Calculated properties

SOGGA predicts that Ba$_2$YAsO$_6$ in Fm$\bar{3}$m (remark: doubtful) has a hole mass (harmonic mean over directions) of 1.361 m_e.